- monoclinic lutetium niobium selenide LuNbSe₄ (C2/c): DFT (LDA) electronic density of states near the Fermi level (within about 0.4 eV) 0.164 states/eV per atom